tetragonal Ac2 Pb1 Pd2 (No. 127)
functional: r2SCAN
magnetic moment per atom: 0.00 μB/atom

monoclinic Cs1 Mo2 Rb1 Sb3 Se3 Tc3 W1 (No. 11)
functional: r²SCAN+rVV10
magnetic moment per atom: 0.00 μB/atom

cubic Co5 Mn4 Si4 (No. 215)
functional: r2SCAN
magnetic moment per atom: 0.65 μB/atom

cubic Al3 Cd1 Li1 P4 (No. 215)
functional: r2SCAN
magnetic moment per atom: 0.00 μB/atom